Simulation summary

With PBE0, we obtain for Al on Hf's site next to Si on Hf's site in HfO2 in Pca21 (remark: the host may rearrange around Al_Hf–Si_Hf(+1)) a transition level ε(+/0) measured from the VBM of 1.24 eV. Calculations on the (10-11) GdTlZn surface in P6_3/mmc (top layer half a plane of Gd, then Zn) with DFT-r2SCAN yield an out-of-plane displacement of outer gadolinium atoms (positive away from the slab centre) of -0.23 angstrom. Calculations on Cl on O's site in VO(PO4) in P4/n (site 2c at 0.25 0.25 0.75, in the growth that favours it most) with r2SCAN+rVV10 with HSE06 band edges (remark: further charges may be stable) yield an E_form (EF at midgap) of 1.03 eV. Calculations on the (010) surface of TmNiGe2 in Cmcm (ending in Ge over Tm) with DFT-r2SCAN yield a surface formation energy of 1.55 J/m².